[PBEsol on HSE06 geometries] structural model 2 of SiO2 on (111)-oriented Si, Si dangling bond (backed by three Si, a centre of the Pb family) (charge +1; 1.5 Å into the Si from the interface; nearest its centre are Si at 0.0 Å, Si at 2.3 Å and Si at 2.3 Å) in a stack (remark: atoms' shifts narrowly missed their lab check; one small model of the interface): initial-state Si 2p binding energy shift due to the defect, for a single atom 0.0 Å from the defect centre = 1.37 eV, defect-induced Si 2p XPS binding energy shift in the initial-state approximation, averaged over the 2 atoms forming the lower-valued of 2 sets located 2.3 Å from the center of the defect = 0.58 eV, initial-state ΔBE(Si 2p) due to the defect (single atom, higher ΔBE of 2 site types 2.3 Å from defect center) = 0.63 eV, defect-induced initial-state Si 2p binding-energy shift averaged over 2 atoms 3.4 Å from the defect center = 0.46 eV, initial-state Si 2p binding energy shift due to the defect, for a single atom 3.5 Å from the defect centre = 0.50 eV, initial-state Si 2p binding energy shift due to the defect, for a single atom 3.8 Å from the defect centre = 0.38 eV